DFT results

| Compound | Space group | Case | Functional | c-axis lattice thermal conductivity at room temperature from the Boltzmann transport equation with r2SCAN [W/m-K] |
|---|---|---|---|---|
| MgAg₂SiTe₄ | No. 82 | temperature: 300 | r2SCAN | 0.98 |